An In atom (bonded to 5 O and 1 H; to 4 O without the defect; 1.89 Å from the defect) at an O vacancy holding two H (charge 0; as two H on metals; the missing O was bonded to 2 In and 2 Zn; nearest metals Zn at 2.1 Å, In at 2.3 Å, In at 2.5 Å, In at 3.0 Å and Zn at 3.3 Å) in amorphous oxide of In and Zn in the atomic ratio 2:1 was studied in HSE06 on r2SCAN geometries (remark: such values missed their lab check, which had only other elements; a learned potential made the glass; includes a lasting rearrangement of the glass), where its C_Q (e²qQ/h) of ¹¹⁵In equals -189 MHz.